First-principles data

Task: estimate the CCSD(T)//ωB97X-D3(BJ) result for the appearance of O⁺ from gaseous HfOF under electron impact (co-products: HfF + 2 e⁻) (remark: not checked against measurements).
Answer: E<sub>th</sub> (thermochemical, 0 K) 20.71 eV

Task: estimate the PBE0-D3(BJ)//ωB97X-D3(BJ) result for Br⁻ production by DEA to gas-phase FeOBr<sub>2</sub> with FeOBr as the neutral fragment (remark: not checked against measurements; the double hybrid and the other functionals disagree).
Answer: E<sub>th</sub> (thermochemical, 0 K) -1.47 eV

Task: estimate the PBE0-D3(BJ)//ωB97X-D3(BJ) result for the gas-phase dissociative ionization e⁻ + Ru(allyl)(CO) → Ru(allyl)⁺ + CO + 2 e⁻ (remark: not checked against measurements).
Answer: E<sub>th</sub> (thermochemical, 0 K) 8.82 eV

Q: What does r²SCAN-D4//ωB97X-D3(BJ) give for the electron-impact fragmentation of Si<sub>2</sub>H<sub>5</sub>Cl gas into a rearranged SiH<sub>2</sub>ClSiH<sub>2</sub>⁺ cation and the atomic anion H⁻ (parent molecule: chlorodisilane) (remark: not checked against measurements)?
A: The E<sub>th</sub> (thermochemical, 0 K) is 10.26 eV.

Task: estimate the CCSD(T)//ωB97X-D3(BJ) result for the gas-phase EI fragmentation SnI<sub>3</sub> + e⁻ → [SnI<sub>2</sub>]⁺ (rearrangement ion) + I + 2e⁻ (remark: not checked against measurements).
Answer: E<sub>th</sub> (thermochemical, 0 K) 9.70 eV

Q: What does PBE0-D3(BJ)//ωB97X-D3(BJ) give for the gas-phase ion-pair formation e⁻ + MoCp(OMe) → MoCp⁺ + OCH3⁻ + e⁻ (remark: not checked against measurements)?
A: The E<sub>th</sub> (thermochemical, 0 K) is 9.15 eV.

Task: estimate the ωB97M-V//ωB97X-D3(BJ) result for the gas-phase dissociative electron attachment e⁻ + SbMe2(NHMe) → SbMe(NHMe) + CH3⁻ (remark: not checked against measurements).
Answer: E<sub>th</sub> (thermochemical, 0 K) 2.40 eV

Task: estimate the r²SCAN-D4//ωB97X-D3(BJ) result for the gas-phase ion-pair formation e⁻ + MoCp2Me → MoCp2⁺ + CH3⁻ + e⁻ (remark: not checked against measurements).
Answer: E<sub>th</sub> (thermochemical, 0 K) 7.64 eV